First-principles data

Within r2SCAN-D4//PBE0-D3(BJ), the gas-phase reaction Si(nPr)F3 → SiHF3 + propene (remark: not checked against measurements) is found to have a HTS − H_reactants at 298 K, single step of 309.2 kJ/mol.

the gas-phase reaction NbMe5 + NH3 → NbMe4(NH2) + CH4 was studied in r2SCAN-D4//PBE0-D3(BJ) (remark: not checked against measurements; the barrier from the reactants' complex may be much higher), where its Δ‡H (one step, 298 K, from separated reactants) equals 33.6 kJ/mol.

Within CCSD(T)//PBE0-D3(BJ), the gas-phase reaction AlHBr2 → AlBr + HBr (remark: the same calculation in ωB97M-V missed its lab check on main-group barriers) is found to have a transition-state enthalpy relative to reactants at 298 K, one step of 271.4 kJ/mol.

Within r2SCAN-D4//PBE0-D3(BJ), the gas-phase reaction Mo(OEt)6 + NH3 → Mo(NH2)(OEt)5 + EtOH (remark: not checked against measurements; the barrier from the reactants' complex may be much higher) is found to have a Δ‡H (one step, 298 K, from separated reactants) of 87.9 kJ/mol.